First-principles data

## CoPtF6 in R-3, rhombohedral
HSE06 results
lattice parameter a: 5.145 Å
cell length c: 13.63 Å
ρ: 5.869 g/cc
average nearest-neighbour interatomic distance: 1.947 Å
shortest bond length from Co to its first coordination sphere: 2.037 Å
maximum first-shell bond length around cobalt: 2.037 Å
measured: a = 5, c = 13.82 Å (LiSbF6 type, powder), density 6.09 g/cm³ (LiSbF6 type, powder)